Simulation summary

Formula & System & Functional & Remark & Result \\
\hline
clean W(110) surface & reaction MoOCl4 → MoOCl3* + Cl* at a full inhibitor layer of acetic acid (bound by AcOH → C2H3O2* + ½ H2; 7.4 per nm²), less one molecule per cell,, surface cell area 1.48 nm², p = 10 Pa & transition-state theory on optB88-vdW//r2SCAN+rVV10 & not checked against measurements; a product has no bond to the surface, and might desorb; each molecule is taken to wait as the bound ion; the inhibitors move aside, over an unknown barrier; the top may be a constrained point on the way into the layer; with estimated vibrations & log10 of the rate constant of the reverse reaction in s⁻¹ at 400 °C 6.0 \\
clean Ru(0001) surface & reaction Ru(dmbd)(CO)3 → Ru(dmbd)(CO)2* + CO* (Ru(dmbd)(CO)3 = tricarbonyl(2,3-dimethylbutadiene)ruthenium) at a full inhibitor layer of butanal (bound by butanal → C4H7O* + ½ H2; 3.8 per nm²), less one molecule per cell,, surface cell area 1.57 nm², p = 10 Pa & transition-state theory on r2SCAN+rVV10 & not checked against measurements; a higher saddle may lie on the way; an unconfirmed saddle; the inhibitors move aside, over an unknown barrier; the rate leaves out the wait in a deeper state, so may be far too fast; with estimated vibrations & log10 of the rate constant of the reverse reaction in s⁻¹ at 250 °C 11.6; log10 of the reactive sticking coefficient at 250 °C 0.0 \\
a-HfO$_2$ (6.7 OH/nm²) & reaction HfCl4 → HfCl3* + Cl* at a full inhibitor layer of butylamine (bound by BuNH2 + OH* → C4H10N* + H2O; 4.2 per nm²), surface cell area 1.19 nm², p = 10 Pa & transition-state theory on HSE06-D3(BJ)//r2SCAN+rVV10 & not checked against measurements; from a constrained structure, not a true saddle; one patch of a glass that a learned potential made; other bonds change too; with estimated vibrations & log10 of the rate constant of the reverse reaction in s⁻¹ at 250 °C 7.6; log10 of the site-normalised forward rate (s⁻¹) at 250 °C, reverse step neglected 4.1 \\
TiN(111), with a full layer of O in the places of the next N, and H on one O in three & reaction O-H* + MoF6 → O-MoF5* + HF, 0.93 nm² cell, gas at 10 Pa & transition-state theory on r2SCAN+rVV10 & this method missed its lab check on sticking probabilities & log10 of the rate constant of the reverse reaction in s⁻¹ at 250 °C 8.8; log10 of the reactive sticking coefficient at 250 °C 0.0 \\
a-Al$_2$O$_3$ (7.2 OH/nm²) & reaction C6H4N3* + H2 → benzotriazole + H* at a full inhibitor layer of benzotriazole (bound by benzotriazole + OH* → C6H4N3* + H2O; 3.6 per nm²), surface cell area 1.11 nm², p = 10 Pa & transition-state theory on optB88-vdW//r2SCAN+rVV10 & r2SCAN+rVV10 missed its lab check on layers' densities and losses; one patch of a glass that a learned potential made; other bonds change too; the slab has a lower form & log10 of the rate constant of the reverse reaction in s⁻¹ at 250 °C 4.4; Arrhenius activation energy for product desorption into the gas phase at 250 °C 1.47 eV; log10 of the desorption rate constant of the gaseous product in s⁻¹ at 250 °C 4.0; log10 of the reactive sticking coefficient at 250 °C -19.8 \\
bare Mo(110) & reaction MoOCl4 → MoOCl3* + Cl* at a full inhibitor layer of butylphosphonic acid (bound by BuPO3H2 → PC4H10O3* + ½ H2; 5.9 per nm²), less one molecule per cell,, 1.54 nm² cell, gas at 10 Pa & transition-state theory on r2SCAN+rVV10 & not checked against measurements; a product has no bond to the surface, and might desorb; each molecule is taken to wait as the bound ion; from a constrained structure, not a true saddle; the inhibitors move aside, over an unknown barrier; the reference layer relaxed to a lower form; the top may be a constrained point on the way into the layer; with estimated vibrations & log10 of the rate constant of the reverse reaction in s⁻¹ at 400 °C 2.2 \\